{"formula": "TiAl", "sg": "P4/mmm", "case": "Br trapped at a vacancy of Ti, Br next to 4 Ti and 8 Al", "xc": "r2SCAN", "remark": "run without spin, though r2SCAN would give the crystal moments", "minimum Br-Ti distance [Å]": 2.65, "minimum Br-Al distance [Å]": 2.97, "off-center displacement of Br from the vacancy at the nearest ideal Ti site [Å]": 0.00}